First-principles data

With DFT-r2SCAN, we obtain for Ge<sub>2</sub>IrMg<sub>3</sub>Sc<sub>3</sub> in P-62m an ε<sub>2</sub>^inter(3 eV) of 15 and an ε<sub>2</sub>^inter(5 eV) of 7.3.
Calculations on Al<sub>4</sub>Ca<sub>5</sub> in C2/m with DFT-r2SCAN yield an ε<sub>2</sub>^inter(3 eV) of 5.4 and an ε<sub>2</sub>^inter(5 eV) of 4.8.